Calculated properties

zinc blende GaAs, Na substituting for Ga (Na_Ga), charge -1, spin 1/2, about C3v symmetry, nucleus: As with 3 Ga at 2.44 Å and 1 Na at 2.68 Å, with the most spin by PBEsol on HSE06 geometries (remark: rough, as it's sensitive to the k-mesh) => C_Q(⁷⁵As) -1.23 MHz